- SiAs, neutral Si vacancy (VSi) (site 3 of 3) in a sheet, 36-site supercell: LDA EA 4.66 eV
- SrInAlTe4 [P4/nbm]: HSE12 theoretical direct gap E_g,dir 2.017 eV
- KLiS [P4/nmm]: PBEsol theoretical band gap E_g 3.14 eV
- Mg6Rh2Pt [P-3m1]: LDA mean density of states in a window of roughly ±0.4 eV centred on E_F 0.337 states/eV per atom
- LaO2 (010) surface [Amm2], t_film = 7.4 Å: TM (remark: doubtful: it includes the strain energy of another functional's geometry) surface energy per unit area 1.27 J/m²
- Mo3PtSe4Te4 [R3m]: r2SCAN mean density of states in a window of roughly ±0.4 eV centred on E_F 0.320 states/eV per atom
- Ca2MgAsBi [Cmc21]: AK13 hole effective mass (harmonic mean over directions) 0.536 m_e
- Li2Ba2PSb [P-6m2]: PBEsol enthalpy of formation -0.92 eV per atom
- SrTeF6 (100) surface [C2/m], t_film = 8.9 Å: PBEsol E_vac − E_VBM 7.46 eV
- CsRbSr2Cl6 [Cmmm]: HSEsol theoretical band gap E_g 6.35 eV
- Zr2Cu2Ga3 [P21/m], neutral Ga-on-Zr antisite (GaZr) (9-fold site), 28-site supercell: HISS mean density of states in a window of roughly ±0.4 eV centred on E_F 0.280 states/eV per atom
- K2BaCr2O8 [R-3m], Mo substituting for Cr, 1 in 4: HSE06 theoretical widest band gap in the vicinity of the Fermi level 4.532 eV, theoretical HOMO-LUMO gap 4.532 eV